Q: What does harmonic transition-state theory on rev-vdW-DF2 give for the reaction Zr(cyclo[C(CH2)CHCHCHCH])(MeCp)* → Zr(MeCp)* + cyclo[C(CH2)CHCHCHCH]* on Al-terminated D023-ZrAl3(110) (remark: this method missed its lab check on barriers; only an estimate, as no saddle converged)?
A: The log10 of the forward rate constant in s⁻¹ (200 °C) is 5.1, the log10 of the forward rate constant in s⁻¹ (300 °C) is 6.6, the log10 of the forward rate constant in s⁻¹ (400 °C) is 7.6 and the log10 of the backward rate constant in s⁻¹ (300 °C, per site at unit coverages) is 0.4.

Q: What does PBEsol give for the band of the Si-O stretch of OH bonded to Si (mixed with the Si-O stretch of O bonded to Ru and Si; the highest in wavenumber of 3 such; one mode per cell) at the reacting site after the step O-H* + O-Ru(C5H5)* → (O)2Ru* + CpH (earlier: RuCp2 binds at O-H and loses Cp as CpH) on amorphous SiO2 with 4.1 OH per nm² (1.5 nm² cell) (remark: one small patch, and a learned potential made the glass; the product may have lower forms)?
A: The mean length of the stretching bonds is 1.610 Å.